When Ge substituting for Sn in Al3La3RhSn2 in P31m (1 in 6) is calculated with HISS, the DOS within ~0.4 eV of EF is 0.282 states/eV per atom. We ran r²SCAN+D3(BJ) on Sc substituting for Mo in Mo2Se8TaW in Imm2 (1 in 4) and found that its substitution energy E_sub is -0.26 eV.